formula  space group  method  formation energy [eV/atom]  experiment
trigonal ordered AlSe0.5S0.5  P3m1  rev-vdW-DF2  -0.58  -
Pr2GeP  P21/c  hybrid DFT (HSE06)  -1.24  -
orthorhombic Nb2 O6 Sr1  Pbcn  DFT (r2SCAN)  -3.12  -
orthorhombic Al3 Ir2  Immm  DFT (r2SCAN)  -0.90  -
monoclinic ordered Hf0.5Zr0.5O2  P2_1/c  SCAN  -3.73  -
monoclinic Ba2 Bi1 La1 O6  C2/m  DFT (r2SCAN)  -2.60  -
MnTh4O4Se5  C2/m  DFT (r2SCAN)  -2.79  -
ZrTa2C3  C2/m  DFT (r2SCAN)  -0.83  -
tetragonal B1 Lu1 Pt3  P4mm  DFT (r2SCAN)  -0.98  -
triclinic Ca16 Mo1 O48 V15  P-1  r2SCAN+U  -2.93  -
orthorhombic Br3 Sm1  Cmcm  r2SCAN+rVV10  -2.17  formation enthalpy -857.3 kJ/mol (298 K)
rhombohedral Cl1 Cu1 O2 Sr2  R-3m  r2SCAN+rVV10  -2.42  -
orthorhombic Ba3 Rh1 Zn3  Cmcm  DFT (r2SCAN)  -0.27  -
orthorhombic Mg1 S2 Y4  Cmcm  DFT-PBEsol  -1.24  -
cubic Al31 N32 Sb1  P-43m  DFT (r2SCAN)  -1.49  -
tetragonal Bi1 Pd6 Zr1  P4/mmm  DFT (r2SCAN)  -0.53  -